When a surface O atom (bonded to H and Si, and to Hf of the adsorbate; level with the adsorbate-free surface's top heavy atom) beside the adsorbed product of the step O-Hf(OMe)3* + H2S → O-Hf(OMe)2(SH)* + MeOH (earlier: Hf(OMe)4 monomer binds at O-H and loses OMe as MeOH) on (101) surface of α-cristobalite SiO2 with a single-silanol density of 4.9 nm⁻² (surface concentration Γ = 0.61 nm⁻²) is calculated with HSE06 ΔSCF on r2SCAN+rVV10 geometries (remark: its lab check passed, but had no case like this; the product may have lower forms), the O 1s BE (vs. E_vac of the adsorbate-free surface, one-point calibration to experiment) is 539.38 eV and the O 1s CLS relative to the substrate component is 1.43 eV.